Calculated properties

compound; symmetry; theory; remark; energy of mixing from BaBi2S6 and SrBi2S6 in the P-31m structure [meV/atom]
BaSrBi4S12; C2/m, No. 12; HSE12; doubtful: it includes the strain energy of another functional's geometry; 3.199